DFT results

Within DFT-PBE, ordered BaHf0.5Zr0.5O3 in #123 is found to have a Hill-averaged shear modulus GH of 97.27 GPa, a modulus of elasticity (Hill average) of 241.1 GPa, a C11 of 280.5 GPa, a C12 of 101.5 GPa, a C13 of 80.62 GPa and a C33 of 301.6 GPa.